First-principles data

LiBaSr2Sc2GaAs2O5 [I-4m2]; r2SCAN, without spin-orbit coupling, at 300 K; electron effective mass for density of states calculations 0.70 m_0; hole DOS mass 3.93 m_0